Compound	Symmetry	Functional	Volumetric mass density [g/cm³]	Formation energy ΔEcp relative to the most competing phases [meV atom⁻¹]	E_coh [eV atom⁻¹]	DOS at EF [per eV per atom]
MnCo3	P6_3/mmc, hexagonal	r2SCAN	8.34	208	4.27	0.87